{"formula": "MnRhP", "sg": "Pnma", "case": "(010) surface, 5.4 Å film", "xc": "DFT (PBEsol)", "mean nearest-neighbour (NN) spacing [Å]": 2.301, "film thickness measured between the outermost atomic centers [Å]": 3.626, "shortest interatomic distance [Å]": 2.247}
{"formula": "SrMg2PtIn", "sg": "I4mm", "case": "(100) surface, 8.7 Å film", "xc": "r2SCAN meta-GGA", "mean nearest-neighbour (NN) spacing [Å]": 2.759, "film thickness measured between the outermost atomic centers [Å]": 7.008, "shortest interatomic distance [Å]": 2.595}